Within PBEsol, hexagonal lutetium scandium oxide (LuScO₃) (#194) is found to have a ΔHf of -3.59 eV atom⁻¹.
A neutral vacant tin site (site 3 of 8) in triclinic Sn₈Ge₂S₉Se (#1) (40-atom host supercell, chemical potentials taken from the elemental phases) was studied in LDA (remark: doubtful: it includes the strain energy of another functional's geometry), where its E_form equals 1.26 eV.